Simulation summary

With LAK on r²SCAN geometries, we obtain for an O atom (bonded to 1 In and 2 Ga; 3.19 Å from the defect) at interstitial H (charge +1; as a hydroxyl; nearest metals Ga at 2.4 Å, Ga at 2.6 Å, In at 2.7 Å, In at 2.8 Å and In at 2.8 Å) in non-crystalline InGaZnO4 (remark: such values missed their lab check; a learned potential made the glass; the sign means little, as η is near 1) a nuclear quadrupole coupling constant C_Q of ¹⁷O of -3.69 MHz.

Calculations on an O atom (bonded to 1 In and 2 Zn; 2.83 Å from the defect) at interstitial H (charge -1; as a hydroxyl; nearest metals Zn at 2.4 Å, In at 2.4 Å, In at 2.8 Å, Zn at 3.0 Å and In at 3.0 Å) in indium zinc oxide (amorphous, 1 In per 2 Zn) with r2SCAN (remark: such values missed their lab check; a learned potential made the glass; it may ionize in a larger cell; metals trap two of the electrons, and in HSE06 such forms are almost never as stable as charge +1) yield a nuclear quadrupole coupling constant C_Q of ¹⁷O of 5.11 MHz and an asymmetry ηQ of the quadrupole coupling tensor of 0.27.

With LAK on r²SCAN geometries, we obtain for an O atom (bonded to 2 In, 1 Ga and 1 Zn at 1.91 to 2.49 Å) in amorphous In-Ga-Zn-O (In:Ga:Zn = 1:2:1) (pristine, quenched model 4) (remark: such values missed their lab check; a learned potential made the glass; the sign means little, as η is near 1) a nuclear quadrupole coupling constant C_Q of ¹⁷O of -2.88 MHz.

With LAK on r²SCAN geometries, we obtain for an O atom (bonded to 2 In, 1 Ga and 1 Zn; 3.24 Å from the defect) at an O vacancy holding one H (charge +1; as H on metal; the missing O was bonded to 2 In, 1 Ga and 1 Zn; nearest metals Ga at 1.7 Å, In at 2.1 Å, In at 2.6 Å, Zn at 2.6 Å and Ga at 3.7 Å) in amorphous In-Ga-Zn-O (In:Ga:Zn = 1:3:2) (remark: such values missed their lab check; a learned potential made the glass) a nuclear quadrupole coupling constant C_Q of ¹⁷O of -2.77 MHz.

With HSE06 on r²SCAN geometries, we obtain for an O atom (bonded to 2 In and 2 Zn; 2.99 Å from the defect) at interstitial H (charge -1; as H on metal; nearest metals Zn at 1.7 Å, Zn at 1.8 Å, In at 2.2 Å, Zn at 3.3 Å and Zn at 3.3 Å) in indium zinc oxide (amorphous, 1 In per 1 Zn) (remark: such values missed their lab check; a learned potential made the glass; usually not the lowest form at this charge; includes a lasting rearrangement of the glass) a nuclear quadrupole coupling constant C_Q of ¹⁷O of 2.95 MHz.

With LAK on r²SCAN geometries, we obtain for an O atom (bonded to 3 In and 1 Ga; to 2 In and 1 Ga without the defect; 3.46 Å from the defect) at interstitial H (charge +1; as a hydroxyl; nearest metals Zn at 2.5 Å, In at 2.5 Å, Ga at 2.6 Å, Zn at 2.7 Å and Zn at 3.0 Å) in amorphous In-Ga-Zn-O (In:Ga:Zn = 5:1:6) (remark: such values missed their lab check; a learned potential made the glass; includes a lasting rearrangement of the glass) a nuclear quadrupole coupling constant C_Q of ¹⁷O of -3.53 MHz.

With r2SCAN, we obtain for an O atom (bonded to 3 In and 1 Ga at 1.85 to 2.62 Å) in indium gallium oxide (amorphous, 3 In per 1 Ga) (pristine, quenched model 3) (remark: such values missed their lab check; a learned potential made the glass) a nuclear quadrupole coupling constant C_Q of ¹⁷O of 4.86 MHz and an asymmetry ηQ of the quadrupole coupling tensor of 0.57.

Calculations on an O atom (bonded to 1 In, 1 Ga and 1 Zn; 3.96 Å from the defect) at interstitial H (charge +1; as a hydroxyl; nearest metals In at 2.3 Å, In at 2.6 Å, Zn at 2.6 Å, In at 2.6 Å and In at 2.8 Å) in amorphous In-Ga-Zn oxide (In:Ga:Zn = 4:1:1) with LAK on r²SCAN geometries (remark: such values missed their lab check; a learned potential made the glass) yield a nuclear quadrupole coupling constant C_Q of ¹⁷O of 4.61 MHz.

Calculations on an O atom (bonded to 1 In and 3 Zn; 3.30 Å from the defect) at an O vacancy (charge 0; the missing O was bonded to 1 In and 3 Zn; nearest metals Zn at 1.7 Å, In at 1.9 Å, Zn at 2.1 Å, Zn at 2.4 Å and Zn at 3.2 Å) in amorphous In-Zn oxide (In:Zn = 1:3) with LAK on r²SCAN geometries (remark: such values missed their lab check; a learned potential made the glass; it may ionize in a larger cell) yield a nuclear quadrupole coupling constant C_Q of ¹⁷O of -2.37 MHz.

With HSE06 on r²SCAN geometries, we obtain for an O atom (bonded to 1 In, 1 Ga and 2 Zn; 3.02 Å from the defect) at interstitial H (charge -1; as a hydroxyl; nearest metals In at 2.5 Å, In at 2.6 Å, In at 2.8 Å, Zn at 2.8 Å and Ga at 3.0 Å) in amorphous In-Ga-Zn-O (In:Ga:Zn = 1:1:2) (remark: such values missed their lab check; a learned potential made the glass; metals trap two of the electrons, and in HSE06 such forms are almost never as stable as charge +1; includes a lasting rearrangement of the glass) a nuclear quadrupole coupling constant C_Q of ¹⁷O of -1.25 MHz.

Calculations on an O atom (bonded to 3 In and 1 Ga; to 2 In and 1 Ga without the defect; 2.93 Å from the defect) at an O vacancy holding one H (charge -1; as H on metal; the missing O was bonded to 3 In and 1 Ga; nearest metals In at 1.7 Å, Ga at 2.2 Å, In at 2.2 Å, Ga at 2.5 Å and Ga at 3.5 Å) in indium gallium oxide (amorphous, 2 In per 1 Ga) with LAK on r²SCAN geometries (remark: such values missed their lab check; a learned potential made the glass; metals trap two of the electrons, and in HSE06 such forms are almost never as stable as charge +1) yield a nuclear quadrupole coupling constant C_Q of ¹⁷O of 3.74 MHz.

With HSE06 on r²SCAN geometries, we obtain for an O atom (bonded to 2 In, 1 Ga and 1 Zn at 1.89 to 2.18 Å) in amorphous In-Ga-Zn oxide (In:Ga:Zn = 2:1:2) (defect-free, quenched sample 1) (remark: such values missed their lab check; a learned potential made the glass) a nuclear quadrupole coupling constant C_Q of ¹⁷O of -1.52 MHz.

With LAK on r²SCAN geometries, we obtain for an O atom (bonded to 2 Ga and 1 Zn at 1.82 to 2.05 Å) in gallium zinc oxide (amorphous, 1 Ga per 2 Zn) (pristine, quenched model 2) (remark: such values missed their lab check; a learned potential made the glass; the sign means little, as η is near 1) a nuclear quadrupole coupling constant C_Q of ¹⁷O of 4.71 MHz.

Calculations on an O atom (bonded to 2 In and 1 Ga; to 2 In, 1 Ga and 1 Zn without the defect; 2.05 Å from the defect) at interstitial H (charge +1; as a hydroxyl; nearest metals Ga at 2.4 Å, In at 2.5 Å, Zn at 2.8 Å, Ga at 2.9 Å and In at 3.4 Å) in amorphous In-Ga-Zn-O (In:Ga:Zn = 2:2:1) with r2SCAN (remark: such values missed their lab check; a learned potential made the glass) yield a nuclear quadrupole coupling constant C_Q of ¹⁷O of 4.33 MHz and an asymmetry ηQ of the quadrupole coupling tensor of 0.79.

With LAK on r²SCAN geometries, we obtain for an O atom (bonded to 3 In; 3.50 Å from the defect) at an O vacancy (charge 0; the missing O was bonded to 1 In and 3 Ga; nearest metals In at 1.8 Å, Ga at 2.0 Å, Ga at 2.3 Å, Ga at 2.3 Å and Zn at 3.5 Å) in amorphous In-Ga-Zn-O (In:Ga:Zn = 2:3:1) (remark: such values missed their lab check; a learned potential made the glass; the sign means little, as η is near 1) a nuclear quadrupole coupling constant C_Q of ¹⁷O of 4.58 MHz.

With r²SCAN with semicore states, we obtain for an O atom (bonded to 3 Ga at 1.85 to 2.01 Å) (the lower in coupling of 2 such) in non-crystalline Ga2O3 (pristine, quenched model 4) (remark: such values missed their lab check; a learned potential made the glass) a nuclear quadrupole coupling constant C_Q of ¹⁷O of -3.00 MHz.